Simulation summary

Q: What does a mean-field microkinetic model on RPBE//rev-vdW-DF2 (worse than guessing on published processes) give for thermal ALD of Mo on Mo(110) using Mo(C6H6)2 and HCOOH (doses: 10 Pa for 2 s then 100 Pa for 10 s, with 5 s purges) (remark: this model missed its lab check; the model has no sink for the precursor's carbon, so any that stays limits growth; saturation is unsure, as dense layers rebuild the surface; unlimited, CVD-like growth from an endless supply of gas, with solid Mo4O11 favoured; the precursor alone deposits more if its residues can form a compound)?
A: The net growth per cycle (GPC) of Mo at 300 °C is 41 atoms/nm².